DFT results

With PBEsol, we obtain for a two-dimensional (2D) nanosheet of TiMoSe₄ (at the lattice parameters of HfTiSe₄) a mean distance to the nearest neighbour of 2.573 Å, a height between the outermost atoms of 3.066 Å and a mean distance from the Mo site to its 6 nearest neighbours of 2.578 Å.
Calculations on a two-dimensional (2D) nanosheet of GeSb₂Se₄ (uniaxially strained in-plane by +2%, normal to a shortest lattice vector) with rev-vdW-DF2 yield a mean distance to the nearest neighbour of 2.782 Å, a height between the outermost atoms of 10.44 Å, a shortest distance from Sb to its first shell of neighbours of 2.792 Å, a longest distance from Sb to its first shell of neighbours of 3.008 Å and a transverse strain in the plane of -0.463 %.
With r2SCAN, we obtain for IrGe (Pnma) (under biaxial strain of +1% in the (001) plane, other dimensions fixed) a mean distance to the nearest neighbour of 2.491 Å, a shortest distance from Ir to its first shell of neighbours of 2.491 Å and a longest distance from Ir to its first shell of neighbours of 3.213 Å.
Calculations on SnPbTl₂I₆ (P4/mmm) (at the lattice parameters of Cs₂PbSnI₆) with PBE yield a mean distance to the nearest neighbour of 3.375 Å and a mean distance from the Tl site to its 12 nearest neighbours of 4.502 Å.
Calculations on In₂Ni₉Nb (P4/mmm) (at the lattice parameters of NbNi₉Al₂) with PBEsol yield a mean distance to the nearest neighbour of 2.490 Å and a mean distance from the In site to its 12 nearest neighbours of 2.525 Å.
With r2SCAN+D3(BJ), we obtain for ordered WSe₁.₇₅Te₀.₂₅ (Pm) (under biaxial strain of +1.6% in the (001) plane, other dimensions fixed) a mean distance to the nearest neighbour of 2.557 Å, a shortest distance from Te to its first shell of neighbours of 2.712 Å and a longest distance from Te to its first shell of neighbours of 2.716 Å.
With PBE, we obtain for RbAu (rubidium auride) (Pm3̄m) (under biaxial strain of +2.25% in the (001) plane, other dimensions fixed) a mean distance to the nearest neighbour of 3.688 Å, a shortest distance from Au to its first shell of neighbours of 3.688 Å and a longest distance from Au to its first shell of neighbours of 3.688 Å.
Calculations on Hg₂OI (C2/c) (uniaxial [100] strain of +1.6%, laterally clamped) with PBE+D3(BJ) yield a mean distance to the nearest neighbour of 2.394 Å, a shortest distance from O to its first shell of neighbours of 2.145 Å and a longest distance from O to its first shell of neighbours of 2.191 Å.